{"compound": "a-SiO2 (4.1 OH/nm²)", "system": "cell's unreacted O-H bonds (2, held in place) around the step O-H* + O-SiMe2(NMe2)* → (O)2SiMe2* + HNMe2 (earlier: SiMe2(NMe2)2 binds at O-H and loses NMe2 as HNMe2), cell area 1.5 nm²", "method": "PBEsol Born charges", "remark": "not checked against measurements; one small patch, and a learned potential made the glass; the product may have lower forms; rough, from few k-points", "combined infrared band strength of their stretches following the step, for polarisation normal to the surface [km/mol]": 37}
{"compound": "otherwise H-passivated (110) surface of Si", "system": "cell's unreacted Si-H bonds (8, held in place) around the step Cl* + H* → HCl(g) (at two bonded surface atoms (Si-Cl and Si-H)), cell area 1.3 nm²", "method": "PBEsol Born charges", "remark": "not checked against measurements; the product may have lower forms; rough, from few k-points", "combined infrared band strength of their stretches following the step, for polarisation normal to the surface [km/mol]": 58}
{"compound": "otherwise H-passivated (110) surface of Ge", "system": "cell's unreacted Ge-H bonds (9, held in place) around the step PH3(g) → PH2* + H* (at two bonded surface atoms (bare Ge and bare Ge)), cell area 1.4 nm²", "method": "PBEsol Born charges", "remark": "not checked against measurements; the product may have lower forms; rough, from few k-points", "combined infrared band strength of their stretches following the step, for polarisation normal to the surface [km/mol]": 120}
{"compound": "hydroxylated α-Al2O3(0001) (15.3 bridging OH/nm²)", "system": "cell's unreacted O-H bonds (18, held in place) around the step O-H* + SiH2Cl2 → O-SiH2Cl* + HCl, cell area 1.4 nm²", "method": "PBEsol Born charges", "remark": "not checked against measurements; the product may have lower forms; rough, from few k-points", "combined infrared band strength of their stretches following the step, for polarisation normal to the surface [km/mol]": 105}
{"compound": "β-Si3N4(0001) with 6.0 NH2/nm² and 6.0 NH/nm²", "system": "cell's unreacted N-H bonds (16, held in place) around the step N-HfCl3* + NH3 → N-HfCl2(NH2)* + HCl (earlier: HfCl4 binds at N-H and loses Cl as HCl), cell area 1.5 nm²", "method": "PBEsol Born charges", "remark": "not checked against measurements; rough, from few k-points", "pre-reaction IR intensity summed over their stretching modes, with the field perpendicular to the surface [km/mol]": 108}
{"compound": "hydrogen-terminated 4H-SiC(000-1) surface with bilayer-high steps", "system": "cell's unreacted C-H bonds (36, held in place) around the step SiH2(g) + H* → SiH3* (at a surface Si atom at a step's edge; with very narrow terraces), cell area 2.6 nm²", "method": "PBEsol Born charges", "remark": "not checked against measurements; rough, from few k-points", "pre-reaction IR intensity summed over their stretching modes, with the field perpendicular to the surface [km/mol]": 14}
{"compound": "H-terminated diamond(111) (one H per surface C atom)", "system": "cell's unreacted C-H bonds (12, held in place) around the step C-H* + SiMe3(NMe2) → C-SiMe3* + HNMe2, cell area 0.9 nm²", "method": "PBEsol Born charges", "remark": "not checked against measurements; the product may have lower forms; rough, from few k-points", "combined infrared band strength of their stretches following the step, for polarisation normal to the surface [km/mol]": 119}